## LiCl (space group Immm), Se substituting for Cl, under +1.6% of biaxial strain in the (110) plane, 1 in 16
DFT-PBE results
total magnetization of the cell: 1 μ_B
largest atomic spin magnetic moment: 0.843 μ_B

## CdZn2Se3 (space group P3m1), neutral Cd vacancy (site 1 of 2), 48-atom cell
DFT-PBE results
remark: doubtful
total magnetization of the cell: 0.118 μ_B
largest atomic spin magnetic moment: 0.014 μ_B

## MgO<sub>8</sub>P<sub>2</sub>Si (space group Amm2, No. 38), neutral P vacancy (V<sub>P</sub>) (site 2 of 2), simulation box of 24 atoms
SCAN results
total magnetization of the cell: 3 μ_B
largest atomic spin magnetic moment: 0.720 μ_B

## Mg<sub>2</sub>S<sub>3</sub>Se<sub>3</sub>SnZn<sub>3</sub> (space group P31m, No. 157), Sb substituting for Se (Sb<sub>Se</sub>), site fraction 1/9
DFT-r2SCAN results
remark: doubtful
total magnetization of the cell: 1 μ_B